Computed values

Within PBEsol, KBi₂NbO₆ (C2/m, no. 12) is found to have a hole mass (harmonic mean over directions) of 1.931 m_e.
C₂N₄O₄S₃ (C2/c, no. 15) (at 4.5 GPa) was studied in r²SCAN+rVV10, where its computed band gap equals 1.60 eV.
Within PBEsol, HfTiNi2Si2 (R3m) is found to have a bulk modulus of 169 GPa.
La₂Pd₂Sn (P4/mbm, no. 127) was studied in r2SCAN, where its formation energy equals -0.97 eV/atom.